NiSi2 (space group Fm-3m), randomly placed Si vacancies, 12.1 per 100 lattice sites, or 18% of the Si sites; DFT-PBEsol (remark: not fully relaxed); minimum Ni–Ni nearest-neighbor distance 2.49 Å; smallest separation between any nickel atom and its nearest silicon neighbour 2.20 Å; minimum Si–Si nearest-neighbor distance 2.42 Å